Calculated properties

one-shot HSE06 on r²SCAN+rVV10 orbitals and geometries run on vacuum-separated HfO2 (100) slab containing 6 cation planes and constructed from the non-centrosymmetric orthorhombic structure (space group Pca2_1), polar axis along c, 1×2 supercell, clean surfaces, 1 Ba substituting for Hf in the outermost cation layer, 1 O vacancy, both per 51 Å² supercell (remark: not checked against measurements; the doped film is only metastable; the k-mesh can miss a band edge) finished: ionisation energy I for the face near the dopant sites = 6.49 eV, ionisation energy of the far face = 8.44 eV, electron affinity χ on the dopant side = 1.83 eV, electron affinity (EA) at the face farther from the dopants = 3.78 eV, calculated E_gap (counting any surface states) = 4.7 eV
one-shot HSE06 on r²SCAN+rVV10 orbitals and geometries run on vacuum-separated HfO2 (111) slab containing 6 cation planes and constructed from the non-centrosymmetric orthorhombic structure (space group Pca2_1), polar axis c, with 1 × (OH⁻ added on the positive face and H⁺ added on the negative face), doped with 1 La for Hf and 1 interstitial H per 45 Å² cell, dopants in the outermost cation layer at the polarization's positive face (remark: not checked against measurements; includes a lasting rearrangement of the host; sensitive to the arrangement of H; the k-mesh can miss a band edge) finished: ionisation energy of the positively polarised face = 6.87 eV, ionization energy of the negative polar surface = 7.05 eV, depth of the conduction band minimum below the vacuum level of the positive polar face = 0.89 eV, Eea (negatively polarised face) = 1.07 eV, calculated E_gap (counting any surface states) = 6.0 eV
HSE06 on r²SCAN+rVV10 geometries run on free-standing θ-Al2O3(001) slab (C2/m) with 6 cation layers, planes indexed in a 11.8 Å × 2.9 Å × 5.6 Å cell, no surface passivation, after in-plane cell relaxation, using pre-relaxation areas (remark: this method missed its lab check; the k-mesh can miss a band edge) finished: ionization energy from the bulk VBM averaged over both surfaces = 11.03 eV
r²SCAN+rVV10 run on vacuum-separated HfO2 (100) slab containing 6 cation planes and constructed from the non-centrosymmetric orthorhombic structure (space group Pca2_1), polar axis c, 1×2 cell, bare, 2 In for Hf and 1 O vacancy per 51 Å² cell, dopants in the middle layers (remark: not checked against measurements; the doped film is only metastable; the k-mesh can miss a band edge) finished: E_vac − E_VBM at the surface with the higher E_vac = 7.67 eV, IE (lower-E_vac face) = 7.29 eV, electron affinity of the surface with the higher vacuum level = 4.22 eV, E_vac − E_CBM on the side where the vacuum level is lower = 3.84 eV, calculated E_gap (counting any surface states) = 3.5 eV
one-shot HSE06 on r²SCAN+rVV10 orbitals and geometries run on vacuum-separated Hf0.5Zr0.5O2 (101) slab containing 16 cation planes and constructed from the non-centrosymmetric orthorhombic structure (space group Pca2_1), polar axis along c, alternating Hf and Zr planes, clean surfaces (remark: this method missed its lab check; it may have no barrier to the lower form; only metastable; the k-mesh can miss a band edge) finished: ionisation energy I from bulk Ev at the surface with positive bound charge = 5.12 eV, IP (bulk VBM, P⁻ surface) = 9.12 eV
one-shot HSE06 on r²SCAN+rVV10 orbitals and geometries run on vacuum-separated ZrO2 (001) slab containing 6 cation planes and constructed from the non-centrosymmetric orthorhombic structure (space group Pca2_1), polar axis ∥ c, per 1×2 cell of 53 Å²: 2 OH⁻ on the positive face, 2 H⁺ on the negative face, 2 Sc-for-Zr substitutions, 1 O vacancy, with Sc in the surface cation layer at the positive end of the polarization (remark: not checked against measurements; includes a lasting rearrangement of the host; sensitive to the arrangement of H; the k-mesh can miss a band edge) finished: ionisation energy of the positively polarised face = 7.50 eV, ionization energy of the negative polar surface = 6.45 eV, depth of the conduction band minimum below the vacuum level of the positive polar face = 2.35 eV, Eea (negatively polarised face) = 1.30 eV, calculated E_gap (counting any surface states) = 5.2 eV
HSE06 on r²SCAN+rVV10 geometries run on a free-standing (011) film of 8 cation layers cut from polar orthorhombic (Pca21) ZrO2, polar axis c, bare (remark: this method missed its lab check; it may have no barrier to the lower form; only metastable; the k-mesh can miss a band edge) finished: ionisation energy I from bulk Ev at the surface with positive bound charge = 5.96 eV, IP (bulk VBM, P⁻ surface) = 7.81 eV
r²SCAN+rVV10 run on free-standing wz-AlN(0001) (bulk space group P6_3mc, thickness of 7 cation layers), 2×2 lateral cell, 3 adsorbed OH⁻ on the positive polar face and 3 H⁺ on the negative one, 1 Ga on Al sites per 33 Å² in the first cation layer of the negative face (remark: not checked against measurements; sensitive to the arrangement of H; the k-mesh can miss a band edge) finished: ionisation energy of the positively polarised face = 5.37 eV, ionization energy of the negative polar surface = 3.52 eV, depth of the conduction band minimum below the vacuum level of the positive polar face = 2.72 eV, Eea (negatively polarised face) = 0.87 eV, calculated E_gap (counting any surface states) = 2.7 eV
r²SCAN+rVV10 run on vacuum-separated Hf0.5Zr0.5O2 (100) slab containing 6 cation planes and constructed from the non-centrosymmetric orthorhombic structure (space group Pca2_1), P along c, Hf/Zr alternating planes, 1×2, bare, 2×Sc_Hf and 1×V_O per 51 Å² cell, dopants in the top cation layer at the undoped film's lower-vacuum-level face (remark: not checked against measurements; the k-mesh can miss a band edge) finished: IP (face with the higher vacuum level prior to doping) = 7.58 eV, ionisation energy at the face with the lower vacuum level before doping = 6.97 eV, electron affinity on the side that had the higher vacuum level in the undoped film = 3.58 eV, EA on the side with the lower vacuum level before dopant incorporation = 2.96 eV, calculated E_gap (counting any surface states) = 4.0 eV
r²SCAN+rVV10 run on vacuum-separated Hf0.5Zr0.5O2 (001) slab containing 6 cation planes and constructed from the non-centrosymmetric orthorhombic structure (space group Pca2_1), polar axis c, Hf and Zr in alternating planes, 1×2 cell, with 2 OH⁻ on the positive face and 2 H⁺ on the negative face, doped with 1 Zn for Hf and 1 O vacancy per 53 Å² cell, dopants in the outermost cation layer at the positive face (remark: not checked against measurements; the doped film is only metastable; sensitive to the arrangement of H; the k-mesh can miss a band edge) finished: ionisation energy of the positively polarised face = 6.75 eV, ionization energy of the negative polar surface = 5.74 eV, depth of the conduction band minimum below the vacuum level of the positive polar face = 2.79 eV, Eea (negatively polarised face) = 1.78 eV, calculated E_gap (counting any surface states) = 4.0 eV
one-shot HSE06 on r²SCAN+rVV10 orbitals and geometries run on freestanding rutile-type GeO2 (P42/mnm) nanosheet with (100) faces and a thickness of 6 cation layers, 2×2 surface unit cell, area 51 Å², H2O adsorbed on both sides, 5 on each (remark: this method missed its lab check; some molecules are loosely bound and turn easily; sensitive to the arrangement of H; the k-mesh can miss a band edge) finished: ionization energy from the bulk VBM averaged over both surfaces = 7.46 eV
r²SCAN+rVV10 run on a free-standing (100) film of 6 cation layers cut from polar orthorhombic (Pca21) HfO2, polar axis c, 1×2 cell, bare, doped with 1 Y for Hf and 1 interstitial H per 51 Å² cell, dopants in the outermost cation layer (remark: not checked against measurements; the doped film is only metastable; the k-mesh can miss a band edge) finished: ionisation energy I for the face near the dopant sites = 6.34 eV, ionisation energy of the far face = 7.67 eV, electron affinity χ on the dopant side = 2.04 eV, electron affinity (EA) at the face farther from the dopants = 3.38 eV, calculated E_gap (counting any surface states) = 4.3 eV
r²SCAN+rVV10 run on a free-standing (10-11) film of 6 cation layers cut from hexagonal (P-3m1) La2O3, indexed on a 3.9 × 3.9 × 6.1 Å cell, 2×1 cell, with 3 HF taken up on each face per 55 Å² cell (remark: not checked against measurements; sensitive to the arrangement of H; the k-mesh can miss a band edge) finished: average ionization potential of the two surfaces = 6.25 eV, electron affinity averaged over both surfaces = 1.94 eV, calculated E_gap (counting any surface states) = 4.3 eV
one-shot HSE06 on r²SCAN+rVV10 orbitals and geometries run on a free-standing (100) film of 8 cation layers cut from tetragonal (P42/nmc) HfO2, indexed on a 3.6 × 3.6 × 5.2 Å cell, with 1 × (O replaced by 2 F) on each face per 37 Å² cell (remark: this method missed its lab check; it may have no barrier to the lower form; only metastable; the k-mesh can miss a band edge) finished: ionization energy from the bulk VBM averaged over both surfaces = 9.09 eV
r²SCAN+rVV10 run on a free-standing (001) film of 6 cation layers cut from polar orthorhombic (Pca21) ZrO2, polar axis c, 1×2 cell, with 2 × (OH⁻ added on the positive face and H⁺ added on the negative face), doped with 1 Sn for Zr per 53 Å² cell, dopants in the outermost cation layer at the polarization's positive face (remark: not checked against measurements; sensitive to the arrangement of H; the k-mesh can miss a band edge) finished: ionisation energy of the positively polarised face = 6.83 eV, ionization energy of the negative polar surface = 5.91 eV, depth of the conduction band minimum below the vacuum level of the positive polar face = 3.45 eV, Eea (negatively polarised face) = 2.53 eV, calculated E_gap (counting any surface states) = 3.4 eV
one-shot HSE06 on r²SCAN+rVV10 orbitals and geometries run on a free-standing (111) film of 6 cation layers cut from monoclinic (P21/c) ZrO2, bare, doped with 1 La for Zr and 1 interstitial H per 49 Å² cell, dopants in the outermost cation layer (remark: not checked against measurements; the k-mesh can miss a band edge) finished: ionisation energy I for the face near the dopant sites = 6.89 eV, ionisation energy of the far face = 7.86 eV, electron affinity χ on the dopant side = 1.49 eV, electron affinity (EA) at the face farther from the dopants = 2.47 eV, calculated E_gap (counting any surface states) = 5.4 eV
r²SCAN+rVV10 run on freestanding rutile-type TiO2 (P42/mnm) nanosheet with (110) faces and a thickness of 6 cation layers, dopants in the second cation layer: 1 Zn for Ti and 1 O vacancy in a bare 2×1 cell of 38 Å² (remark: not checked against measurements; the k-mesh can miss a band edge) finished: ionisation energy I for the face near the dopant sites = 8.04 eV, ionisation energy of the far face = 7.57 eV, electron affinity χ on the dopant side = 5.74 eV, electron affinity (EA) at the face farther from the dopants = 5.26 eV, calculated E_gap (counting any surface states) = 2.3 eV
r²SCAN+rVV10 run on free-standing (001) slab of antipolar orthorhombic (Pbca) Hf0.5Zr0.5O2 with 6 cation layers, hkl referred to a 10.0×5.2×5.1 Å cell, Hf/Zr alternating planes, clean surfaces, 1 Sr substituting Hf and 1 O vacancy per 53 Å², dopants in cation layer 2 (remark: not checked against measurements; includes a lasting rearrangement of the host; the k-mesh can miss a band edge) finished: ionisation energy I for the face near the dopant sites = 8.43 eV, ionisation energy of the far face = 6.39 eV, electron affinity χ on the dopant side = 5.15 eV, electron affinity (EA) at the face farther from the dopants = 3.11 eV, calculated E_gap (counting any surface states) = 3.3 eV
r²SCAN+rVV10 run on freestanding (-111)-oriented monoclinic Hf0.5Zr0.5O2 (P21/c) thin film with a thickness of 6 cation layers, Hf and Zr in alternate planes, 2×1 cell, bare, doped with 2 Y for Hf and 1 O vacancy per 88 Å² cell, dopants in the middle layers (remark: not checked against measurements; the k-mesh can miss a band edge) finished: E_vac − E_VBM at the surface with the higher E_vac = 6.88 eV, IE (lower-E_vac face) = 6.71 eV, electron affinity of the surface with the higher vacuum level = 3.14 eV, E_vac − E_CBM on the side where the vacuum level is lower = 2.97 eV, calculated E_gap (counting any surface states) = 3.7 eV
one-shot HSE06 on r²SCAN+rVV10 orbitals and geometries run on vacuum-separated ZrO2 (010) slab containing 6 cation planes and constructed from the non-centrosymmetric orthorhombic structure (space group Pca2_1), polar axis c, 2×1 cell, bare, 1 Sr for Zr and 1 O vacancy per 54 Å² cell, dopants in the middle layers (remark: not checked against measurements; the k-mesh can miss a band edge) finished: E_vac − E_VBM at the surface with the higher E_vac = 8.76 eV, IE (lower-E_vac face) = 7.57 eV, electron affinity of the surface with the higher vacuum level = 4.25 eV, E_vac − E_CBM on the side where the vacuum level is lower = 3.06 eV, calculated E_gap (counting any surface states) = 4.5 eV